We ran PBEsol on r2SCAN+rVV10 geometries on La-for-Hf substitution at the (100)-plane 180° ferroelectric domain wall in o-phase (Pca2_1) Hf₀.₅Zr₀.₅O₂ (with the tetragonal pattern reversed and the polar layers in register, cations ordered in planes that alternate along c, charge -1, defect at (0, 0, 0) of the non-polar parent's cell, one defect per 51 Å² of wall, wall moving with oxygen crossing the cation plane) (remark: not checked against measurements) and found that its DW migration barrier, defect-free, same wall area is 0.116 eV.
We ran r2SCAN+rVV10 on Sc substituting for Al paired with O substituting for N at the 180° domain wall on (10-10) in wurtzite AlN (zigzag inversion domain boundary (IDB*), charge state q = +1, defect at fractional coordinates (0.333, 0.667, 0) and (-0.333, 0.333, 0) of the non-polar parent cell, one defect per 185 Å² of wall, planar wall motion) (remark: not checked against measurements) and found that its DW migration barrier, defect-free, same wall area is 6.034 eV.
When Gd-for-Hf substitution at the (010)-plane 180° ferroelectric domain wall in o-phase (Pca2_1) HfO₂ (tetragonal mode in antiphase across the wall, in-register polar layers (Pbca-like), -1 charge state, defect position (0, 0, 0) in nonpolar parent cell units, one defect every 53 Å² of wall, wall motion via oxygen crossing the cation layer) is calculated with LDA on r2SCAN+rVV10 geometries (remark: not checked against measurements), the DW migration barrier, defect-free, same wall area is 0.840 eV.
We ran r2SCAN+rVV10 on Zn on the Al site at the 180° domain boundary on the (11-20) plane in wurtzite AlN (armchair inversion domain wall, charge state q = -1, areal defect density 1/(107 Å²), flat-wall motion) (remark: not checked against measurements) and found that its DW migration barrier, defect-free, same wall area is 2.042 eV.
When tetragonal PbTiO₃, 180° DW, (100) wall plane, V_O at the wall (a and b constrained to SrTiO₃ substrate values, total defect charge q = +2, defect at x, y, z = (0, 0.5, 0.5) in the non-polar parent phase cell, one per 65 Å² of wall area, no bowing or kinks during wall motion) is calculated with r2SCAN on r2SCAN+rVV10 geometries (remark: not checked against measurements), the DW migration barrier, defect-free, same wall area is 0.331 eV.
We ran LDA on r2SCAN+rVV10 geometries on polar orthorhombic Pca2₁ HfO₂ with Al on an Hf site paired with a vacant O site at the 180° domain wall on (010) (tetragonal mode preserved across the wall, polar layers in registry, charge state +1, defect pair at (0, 0, 0) and (0.25, -0.25, 0.25) in the nonpolar parent cell, 3-fold coordinated O site, one pair per 53 Å² of wall, wall motion with O remaining inside its cation tetrahedron) (remark: not checked against measurements) and found that its DW migration barrier, defect-free, same wall area is 0.191 eV.
When Y substituting for Al paired with O substituting for N at the 180° domain wall on (10-10) in wurtzite AlN (zigzag inversion domain boundary (IDB*), charge state q = +1, defect at fractional coordinates (0.333, 0.667, 0) and (-0.333, 0.333, 0) of the non-polar parent cell, one defect per 93 Å² of wall, planar wall motion) is calculated with LDA on r2SCAN+rVV10 geometries (remark: not checked against measurements), the DW migration barrier, defect-free, same wall area is 2.976 eV.
We ran r2SCAN on r2SCAN+rVV10 geometries on the Mg_Ti defect at a head-to-tail 90° (101) domain wall in tetragonal PbTiO₃ (q = -2, defect site (0.5, 0.5, 0.5) in the nonpolar parent cell, 89 Å² of wall per defect) (remark: not checked against measurements; a lower bound) and found that its DW migration barrier, defect-free, same wall area is 0.047 eV.
When Mg on the Al site at the 180° domain boundary on the (21-30) plane in wurtzite AlN (inversion domain boundary (IDB*) stepping via migration of its kinks, kink spacing 2½ cells, +2% biaxial strain normal to the polar axis, q = -1, 82 Å² of wall per defect) is calculated with PBEsol on r2SCAN+rVV10 geometries (remark: not checked against measurements), the DW migration barrier, defect-free, same wall area is 0.752 eV.
When a vacancy of N at the 180° domain wall on (21-30) in wurtzite GaN (an IDB* with a kink every 2½ cells, whose step moves those kinks, charge +1, one defect per 87 Å² of wall) is calculated with PBEsol on r2SCAN+rVV10 geometries (remark: not checked against measurements), the DW migration barrier, defect-free, same wall area is 1.095 eV.
When polar orthorhombic Pca2₁ Hf₀.₅Zr₀.₅O₂ with Al on an Hf site paired with a vacant O site at the 180° domain wall on (010) (sign change of the tetragonal order parameter at a locally Pbca wall, polar sheets in register, layer-by-layer cation order along c, charge +1 defect at (x, y, z) = (0, 0, 0) and (-0.25, -0.25, 0.25) of the nonpolar parent cell, 3-fold O site, one such defect every 53 Å² of wall, O crosses the metal plane during wall migration) is calculated with r2SCAN+rVV10 (remark: not checked against measurements), the DW migration barrier, defect-free, same wall area is 0.743 eV.
We ran r2SCAN+rVV10 on Hf in place of Al at the 180° domain wall on (10-10) in wurtzite AlN (the zigzag inversion boundary IDB*, at +2% biaxial strain across the polar axis, charge +1, one defect per 93 Å² of wall, wall moving held flat) (remark: not checked against measurements) and found that its DW migration barrier, defect-free, same wall area is 2.525 eV.
When Sc_Al–V_N pair at the 180° (10-10) DW in wurtzite-phase AlN (zigzag inversion domain boundary (IDB*), charge state q = +1, defect at fractional coordinates (0.333, 0.667, 0) and (0.667, 0.333, 0) of the non-polar parent cell, one defect per 93 Å² of wall, planar wall motion) is calculated with HSE06 on r2SCAN+rVV10 geometries (remark: not checked against measurements), the DW migration barrier, defect-free, same wall area is 3.071 eV.
We ran r2SCAN+rVV10 on a complex of one gallium vacancy and one oxygen atom substituting for nitrogen at the (21-30)-oriented 180° domain wall of wurtzite GaN (array of kinks spaced 2.5 cells apart on an IDB*, wall moves as the kinks move, defect of charge -2 with its members at (0.333, 0.667, 0) and (-0.333, 0.333, 0) of the non-polar parent cell, wall area 87 Å²/defect) (remark: not checked against measurements) and found that its DW migration barrier, defect-free, same wall area is 1.138 eV.
We ran PBEsol on r2SCAN+rVV10 geometries on a Zn vacancy at the 180° domain wall on (21-30) in wurtzite ZnO (kinked IDB*, kink spacing 2½ cells, migrating by kink motion, charge state -2, one defect per 89 Å² of wall) (remark: not checked against measurements) and found that its DW migration barrier, defect-free, same wall area is 0.482 eV.
When N-for-O substitution at the (110)-plane 180° ferroelectric domain wall in o-phase (Pca2_1) Hf₀.₅Zr₀.₅O₂ (with the tetragonal pattern reversed and the polar layers in register, cations ordered in planes that alternate along c, charge -1, defect at (0.25, 0.75, 0.25) of the non-polar parent's cell, 3-fold O site, one defect per 74 Å² of wall, wall moving with oxygen crossing the cation plane) is calculated with LDA on r2SCAN+rVV10 geometries (remark: not checked against measurements; depends on the cell's width), the DW migration barrier, defect-free, same wall area is 0.257 eV.
When Si-for-Hf substitution at the (100)-plane 180° ferroelectric domain wall in o-phase (Pca2_1) Hf₀.₅Zr₀.₅O₂ (with the tetragonal pattern reversed and the polar layers in register, cations ordered in planes that alternate along c, charge 0, defect at (0, 0, 0) of the non-polar parent's cell, one defect per 51 Å² of wall, wall moving with oxygen crossing the cation plane) is calculated with r2SCAN+rVV10 (remark: not checked against measurements), the DW migration barrier, defect-free, same wall area is 0.112 eV.
When a proton bound to N at the 180° domain wall on (10-10) in wurtzite AlN (the zigzag inversion boundary IDB*, charge +1, one defect per 185 Å² of wall, wall moving held flat) is calculated with r2SCAN on r2SCAN+rVV10 geometries (remark: not checked against measurements), the DW migration barrier, defect-free, same wall area is 6.017 eV.
We ran HSE06 on r2SCAN+rVV10 geometries on an O vacancy at the 180° domain wall on (010) in polar orthorhombic (Pca2₁) HfO₂ (tetragonal mode in antiphase across the wall, in-register polar layers (Pbca-like), +2 charge state, defect position (0.25, 0.75, 0.25) in nonpolar parent cell units, O site of coordination number 3, one defect every 53 Å² of wall, wall motion via oxygen crossing the cation layer) (remark: not checked against measurements) and found that its DW migration barrier, defect-free, same wall area is 0.930 eV.
We ran r2SCAN on r2SCAN+rVV10 geometries on an O vacancy at the 180° domain wall on (100) in polar orthorhombic (Pca2₁) ZrO₂ (no sign change of the tetragonal X_2⁻ mode, polar layers in register, net charge +2, defect at fractional position (0.25, 0.75, 0.25) of the nonpolar parent, O site with CN = 3, wall area 51 Å² per defect, wall migration by the shift-inside path (O stays in its cation tetrahedron)) (remark: not checked against measurements; depends on the cell's width) and found that its DW migration barrier, defect-free, same wall area is 0.182 eV.
When indium on the lithium sublattice at the 180-degree (11-20) domain wall in R3c-phase LiNbO₃ (Y wall, defect charged +2, at (0.25, 0.25, 0.25) of the rhombohedral cell of the unpolarized parent, 82 Å² of wall for each defect) is calculated with LDA on r2SCAN+rVV10 geometries (remark: not checked against measurements), the DW migration barrier, defect-free, same wall area is 0.141 eV.
We ran r2SCAN on r2SCAN+rVV10 geometries on Bi in place of Pb at the head-to-tail 90° domain wall on (101) in tetragonal PbTiO3 (charge +1, defect at (0, 0, 0) of the non-polar parent's cell, one defect per 89 Å² of wall) (remark: not checked against measurements; a lower bound) and found that its DW migration barrier, defect-free, same wall area is 0.047 eV.
We ran r2SCAN on r2SCAN+rVV10 geometries on Sc-for-Hf substitution at the (100)-plane 180° ferroelectric domain wall in o-phase (Pca2_1) HfO₂ (same tetragonal distortion in both domains, no polar-layer offset, q = -1, defect at nonpolar parent coordinates (0, 0, 0), 51 Å² of DW per defect, DW motion without O leaving its cation tetrahedron) (remark: not checked against measurements; depends on the cell's width) and found that its DW migration barrier, defect-free, same wall area is 0.321 eV.
When tantalum on the lithium sublattice at the 180-degree (11-20) domain wall in R3c-phase LiNbO₃ (Y wall, defect charged +4, at (0.25, 0.25, 0.25) of the rhombohedral cell of the unpolarized parent, 82 Å² of wall for each defect) is calculated with r2SCAN on r2SCAN+rVV10 geometries (remark: not checked against measurements), the DW migration barrier, defect-free, same wall area is 0.214 eV.